single Mo atom on suspended single-layer 1H-MoTe2 with one V_Te in the top face, adsorption geometry, approach from the underside | r2SCAN+rVV10 (remark: this method missed its lab check) | height above the sheet's mid-plane -1.04 Å
MgAl2O4 spinel (Fd-3m), Be at the Mg position, chemical potentials referenced to the elemental phases | rev-vdW-DF2 with HSE06 band edges (remark: not checked against measurements) | formation energy with Fermi level in mid gap 0.42 eV | most stable charge with Fermi level in mid gap 0.00 e
bare WC(0001), ending in W, ordered monolayer of the carboxylic acid C11H5F17O2 (R-COOH → RCOO* + ½ H2, R = 1H,1H,2H,2H-perfluorodecyl), 1-molecule cell, 3.42 molecules/nm² | r2SCAN+rVV10 on rev-vdW-DF2 geometries (remark: not checked against measurements; a carboxylate has bent over, and binds through its carbon too) | reaction energy per molecule (from the uncoated surface and the gas, negative if favourable) -2.67 eV
trigonal C1 Ta2 (P-3m1), O interstitial defect, alternative low-energy configuration, O coordinated to 6 Ta and 2 C, 2.17 Å from the closest Ta site of the defect-free lattice | r2SCAN meta-GGA (remark: not checked against measurements) | relative energy (above r2SCAN's most stable site, which has O next to 4 Ta; without zero-point energy) 0.09 eV
hydroxylated monoclinic HfO2(-111) with terminal and bridging OH densities of 2.3 and 2.3 nm⁻² respectively, band of the Hf-O stretch of OH bonded to two Hf (mixed with the bend of OH bonded to two Hf; the higher in wavenumber of 2 such; one mode per cell) at the reacting site before the step O-H* + O-HfCl3* → (O)2HfCl2* + HCl (earlier: HfCl4 binds at O-H and loses Cl as HCl), A_cell = 1.3 nm² | r2SCAN+rVV10 (remark: such values missed their lab check in r2SCAN+rVV10; less sure, as it couples to atoms that were held) | harmonic wavenumber 605 cm-1
S-Ga-Ga-Se-Se-Ga-Ga-S (bottom to top) Ga2SSe bilayer of GaSe-type layers in AbbA BccB stacking, site letters run upward through the stack, cations lowercase and anions uppercase | HSE06 on r2SCAN+rVV10 geometries (remark: not checked against measurements) | mean electrostatic potential at the upper layer's atoms minus the lower's -15.5 mV
gas-phase protolysis InCp + CH3SH → In(CH3S) + CpH | ωB97X-D3(BJ) | activation entropy at 298 K and 1 bar (from separated reactants, singlet path) -142.6 J/(mol K) | zero-point contribution to the activation enthalpy (from separated reactants, singlet path) -6.8 kJ/mol
the aqueous cleavage of the Si-H bond of Si(CH3)3-H (a cluster model of hydrogen-rich SiC or SiCO) by OH⁻, 3 further explicit waters, etchant at 1 mol/L, associative path | ωB97M-V/SMD//B3LYP-D4 (remark: this method missed its lab check) | electronic energy of the product complex relative to the separated reactants -99.1 kJ/mol
reaction Ru(cymene)(chd)(g) + 5 CH3CH(CH3)OH(g) → Ru(s) + 5 CH3C(CH3)O(g) + 8 C2H4(g), chd: 1,3-cyclohexadiene, cymene: p-cymene | ωB97M(2) with measured sublimation enthalpies (remark: the same calculation in ωB97M-V missed its lab check) | reaction enthalpy at 298 K 6.68 eV
cubic N1 Ta1 (Fm-3m), suspended 0.42 nm diameter [110]-oriented nanowire, 4-atom Ta2N2 repeat unit, axial transport at 300 K | PBEsol on rescaled r2SCAN geometries (remark: not checked against measurements; another spin state competes) | ballistic conductance (Fermi level shifted by -0.2 eV) 2.84 G₀ | ballistic conductance (Fermi level shifted by -0.1 eV) 1.85 G₀ | ballistic conductance (Fermi level shifted by +0.1 eV) 2.96 G₀ | ballistic conductance (Fermi level shifted by +0.2 eV) 3.87 G₀
tetragonal N1 W2 (I41/amd), Cr interstitial defect | r2SCAN meta-GGA | Bader charge of Cr 0.30 e | magnetic moment of Cr 0 μB | relaxation volume 18.1 Å³ | shortest Cr-N distance 2.08 Å | shortest Cr-W distance 2.20 Å
amorphous In-Ga-Zn oxide (In:Ga:Zn = 2:1:2), Ga atom (bonded to 5 O at 1.83 to 2.09 Å), defect-free, quenched sample 7 | HSE06 on r2SCAN geometries (remark: such values missed their lab check; a learned potential made the glass) | quadrupole coupling C_Q of ⁷¹Ga -19.4 MHz
near-interface O vacancy complexed with 2 H atoms at a-Al2O3/β-Ga2O3(-201), 0.7 angstroms inside the Al2O3 (amorphous) from interface 2 | r2SCAN meta-GGA (remark: one site in one model; a lower structure may be missing; the passivant doesn't stay bonded at the defect; its depth differs with its charge; not checked against measurements) | binding energy (positive if bound) relative to 2 separate atoms of interstitial H 4.3 Å into the β-Ga2O3 (Fermi level at the VBM of β-Ga2O3) 0.05 eV | binding energy (positive if bound) relative to 2 separate atoms of interstitial H 4.3 Å into the β-Ga2O3 (Fermi level at mid-gap of β-Ga2O3) 0.05 eV
the reaction CH3N(CH)CH2* → CH3NCH2* + CH* on Al-terminated Ni2Al3(10-11) | r2SCAN+rVV10//rev-vdW-DF2 (remark: the same calculation in rev-vdW-DF2 missed its lab check) | activation barrier from the adsorbed reactant 1.16 eV
a-GeSe, one N2 molecule, at one cell's bottleneck, in a ring of 11 Ge and 5 Se atoms, centred 1.8 Å from the nearest atom of the undisturbed glass, closest contact N to Se 2.88 Å | transition-state theory on r2SCAN+rVV10 (remark: not checked against measurements; a learned potential made the glass; the top is approximate, as no saddle converged; uncertain by an order of magnitude or more; a real film may be far more permeable) | log10 of the permeability in mol/(m s Pa) (that cell's, dilute gas, 25 °C) -38.3 | log10 of the permeability in mol/(m s Pa) (that cell's, dilute gas, 200 °C) -29.6 | log10 of the permeability in mol/(m s Pa) (that cell's, dilute gas, 400 °C) -25.1
tetragonal Mg1 Se2 Zn1 (P-4m2), Cr at the Zn position, alloy with an ordered atomic arrangement | r2SCAN+rVV10 | Bader charge of the Cr atom (defect charge +2) 1.29 e | Bader charge of the Cr atom (defect charge +1) 1.28 e | Bader charge of the Cr atom (defect charge 0) 1.13 e | Bader charge of the Cr atom (defect charge -1) 0.80 e
(111)-oriented germanium in which every top surface atom carries one H atom, etch step (*Ge)3GeH + Cl2(g) → (*Ge)2GeHCl + *GeCl (Cl2 breaking the Ge-Ge back bond), 1.25 nm² slab model | RPBE//r2SCAN+rVV10 (remark: not checked against measurements) | reaction energy (from the separated reactants to the product, at the best site found) 0.61 eV
amorphous In-Ga-Zn oxide (In:Ga:Zn = 5:1:6), H atom (of a hydroxyl; nearest O at 0.986 and 2.78 Å; its O has Zn at 2.03 Å (which has 4 O), In at 2.28 Å (5 O), In at 2.28 Å (5 O)) at an O vacancy holding two H (charge 0; as one H on metal and a hydroxyl; the missing O was bonded to 2 In and 1 Ga; nearest metals Ga at 1.9 Å, In at 2.3 Å, In at 2.5 Å, Zn at 3.2 Å and Zn at 3.8 Å) | r2SCAN meta-GGA (remark: such values missed their lab check, which had only other elements; a learned potential made the glass; it may ionize in a larger cell) | quadrupole coupling C_Q of ²H 0.244 MHz | field-gradient asymmetry η 0.02
the aqueous cleavage of the Si-O bond of SiF-O at a corner of the prism Si6O9, on the edge between its two triangles, whose other corners bear H (a cluster model of SiO2) by OH⁻, 3 further explicit waters, etchant at 1 mol/L, associative path | ωB97M-V/SMD//B3LYP-D4 (remark: this method missed its lab check) | gas-phase electronic part of the Gibbs energy barrier at 25 °C -53.4 kJ/mol | continuum solvation part of the Gibbs energy barrier at 25 °C 33.6 kJ/mol | zero-point part of the Gibbs energy barrier at 25 °C 9.2 kJ/mol | thermal enthalpy part of the Gibbs energy barrier at 25 °C -1.6 kJ/mol | entropic (-TΔS) part of the Gibbs energy barrier at 25 °C 59.1 kJ/mol
O-covered RuAl(110) at a coverage of 4.0 O atoms/nm², starting from the clean surface, A = 1.00 nm² per surface cell | r2SCAN+rVV10 (remark: a rebuilt layer, which a real surface needn't reach; r2SCAN+rVV10's magnetism here may be an artefact) | number of broken back bonds in the cell 32
baddeleyite (ZrO2), Ga at the Zr position adjacent to N at the O position, charge -1, spin 1/2, on the O site with 3 Zr at a mean 2.09 Å, about C1 symmetry, nucleus: O with 3 Zr at 2.04 to 2.17 Å, 2.96 Å from the atom with the most spin | HSE06 hybrid DFT (remark: this charge is never the stable one) | isotropic ¹⁷O hyperfine coupling a -5.22 MHz | axial ¹⁷O hyperfine coupling b (A∥ = a + 2b) -3.61 MHz | quadrupole coupling eQVzz/h of ¹⁷O -0.62 MHz | field-gradient asymmetry η 0.48 | net spin on the atom (in its Voronoi cell) 0.022 electrons | net s spin on the atom (in its PAW sphere) 0.001 electrons
OH-terminated SiO2(101) (α-cristobalite, single silanols, 4.9 OH nm⁻²), etch step (*O)2Si(OH)2 + H2O(g) → (*O)Si(OH)3 + *OH (H2O breaking the Si-O back bond, with a neighbouring group of the surface as the proton's relay; once the site has reacted with 1 H2O), 1.63 nm² slab model | HSE06-D3(BJ)//r2SCAN+rVV10 with a ωB97M-V cluster correction (remark: not checked against measurements) | adsorption energy before reaction (negative if bound) -0.68 eV | reaction energy (from the separated reactants to the product) -0.08 eV
4H-SiC (P63mc), vanadium at the Si position adjacent to a Si vacancy, 4H polytype, charge -2, spin 1/2, on the hexagonal site of Si and the quasi-cubic site of Si, about C1 symmetry, nucleus: Si with 4 C at 1.82 to 1.91 Å, 1.82 Å from the atom with the most spin | r2SCAN on HSE06 geometries (remark: the ground state is unsure; the isotropic part lacks core polarization) | isotropic ²⁹Si hyperfine coupling a 27.0 MHz | axial ²⁹Si hyperfine coupling b (A∥ = a + 2b) 0.69 MHz
amorphous In-Ga-Zn oxide (In:Ga:Zn = 1:2:1), O atom (bonded to 2 In, 1 Ga and 1 Zn; 2.68 Å from the defect) at an O vacancy holding one H (charge +1; as H on metal; the missing O was bonded to 1 In and 2 Ga; nearest metals Ga at 1.8 Å, In at 2.3 Å, Zn at 2.8 Å, Zn at 2.8 Å and Zn at 3.1 Å) | r2SCAN meta-GGA (remark: not checked against measurements; a learned potential made the glass; without the cell's charged background, about 0.2 eV higher per unit of positive charge; with the core hole its sign may differ) | initial-state O 1s binding-energy shift (relative to its element's mean in the defect-free film) -0.14 eV | initial-state O 1s binding-energy shift (relative to the same atom without the defect) 0.11 eV
SiO2 on Si(001) under 1.5% biaxial tension, Si atom (bonded to 3 Si at 2.36 to 2.49 Å; 2.1 Å from the defect's centre; 8.6 Å into the Si from the interface) at a Si vacancy (charge 0; 7.6 Å into the Si from the interface) in a stack | HSE06 ΔSCF (remark: atoms' shifts narrowly missed their lab check; one small model of the interface; the frozen core made Si's shifts 12% too large in test molecules) | core-level Si 2p binding-energy shift (relative to the same atom without the defect) 0.05 eV
gaseous Si(nBu)F2, name: butyldifluorosilicon | G0W0@ωB97X-D3(BJ)//ωB97X-D3(BJ) (remark: not checked against measurements) | binding energy of occupied level 19 (counted from the highest, with levels of like energy grouped) 19.8 eV | binding energy of occupied level 20 (counted from the highest, with levels of like energy grouped) 21.3 eV | binding energy of occupied level 21 (counted from the highest, with levels of like energy grouped) 23.8 eV | binding energy of occupied level 22 (counted from the highest, with levels of like energy grouped) 25.7 eV | binding energy of occupied level 23 (counted from the highest, with levels of like energy grouped) 37.1 eV
TiN(111), with a full layer of NH in the places of the next N, C atom (in CH3O3S, which has no bond to the surface; bonded to 3 H and S) of reacted MeSO3H (split into CH3O3S (with no bond to the surface) and H (on N)), coverage 1.08 per nm² | r2SCAN ΔSCF on r2SCAN+rVV10 geometries (remark: not checked against measurements; an idealized termination; other products may be lower; the hole is probably overscreened in this small cell; a charge-transfer final state, so the main line may lie higher) | core-level C 1s binding-energy shift (relative to C bonded to 3 H and S in gaseous MeSO3H, after adding the adsorbate-free surface's work function) -3.44 eV | final-state (screening) part of the C 1s shift (relative to C bonded to 3 H and S in gaseous MeSO3H, after adding the adsorbate-free surface's work function) -0.87 eV
bare In0.5Ga0.5As(110) slab, etch step *Ga + *AsH2 + HBr(g) → *Ga-Br + AsH3(g) (HBr turning AsH2 into AsH3, with its Br going to Ga; once the site has reacted with 2 HBr), 1.46 nm² slab model | RPBE//r2SCAN+rVV10 (remark: not checked against measurements; a lower path may exist; the alloy is an ordered stand-in) | activation barrier (from the start of the path) 0.63 eV | transition-state energy (relative to the separated reactants) 0.42 eV | reverse barrier (from the adsorbed products) 0.10 eV
β-Ga2O3 (C2/m), Sn on Ga's site next to a vacancy of Ga, charge -1, spin 1/2, on the Ga site with 4 O at a mean 1.84 Å and the Ga site with 4 O at a mean 1.84 Å, about Cs symmetry, nucleus: Ga with 4 O at 1.83 to 1.86 Å, 3.27 Å from the atom with the most spin, mean of 2 alike | DD-PBE0 on HSE06 geometries (remark: this charge is never the stable one; the isotropic part lacks core polarization) | isotropic ⁶⁹Ga hyperfine coupling a -3.46 MHz | axial ⁶⁹Ga hyperfine coupling b (A∥ = a + 2b) 0.40 MHz
lateral Be diffusion within the coincidence-lattice interface of Rh(111) on Ti-terminated TiN(111), 16:13 lattice match, 13.9° rotation, strains of -0.4% and -0.4% in TiN | r2SCAN meta-GGA (remark: this method missed its lab check; an idealized interface; metastable, as the host can rebuild around the defect) | activation energy in the easiest direction minus the bulk's -0.35 eV | activation energy in the easiest direction minus the bulk's, plus the segregation energy -0.40 eV
3C-SiC (F-43m) with Tl on 6.25% of the C sites (3.0×10²¹ cm⁻³), periodic array of neutral dopants, at the undoped r2SCAN lattice, no spin-orbit coupling | LAK on r2SCAN geometries (remark: not checked against measurements; its carriers are neither clearly free nor bound; the valence band edge is ill-defined) | theoretical mean energy of the majority-spin Tl p level in the gap (above the valence band edge) 1.38 eV | theoretical bottom of the majority-spin Tl p level in the gap (above the valence band edge) 0.91 eV | theoretical top of the majority-spin Tl p level in the gap (above the valence band edge) 1.85 eV | filling of the majority-spin Tl p level in the gap 100 % | share on Tl of the majority-spin Tl p level in the gap 31 %
amorphous In-Zn oxide (In:Zn = 2:1), O atom (neighbours In at 2.03 Å (which has 4 O), In at 2.05 Å (4 O), In at 2.17 Å (6 O); 2.59 Å from the defect) at an O vacancy (charge +2; the missing O was bonded to 4 In; nearest metals In at 2.4 Å, In at 2.5 Å, In at 2.5 Å, In at 2.7 Å and Zn at 3.5 Å), 1 eV broadening, energy scale calibrated to ZnO's measured peak | r2SCAN with a full core hole (remark: not checked against measurements; a learned potential made the glass) | peak cross-section of the O K-edge absorption (1st of 3 peaks) 0.90 Mb | peak cross-section of the O K-edge absorption (2nd of 3 peaks) 0.54 Mb | peak cross-section of the O K-edge absorption (3rd of 3 peaks) 0.40 Mb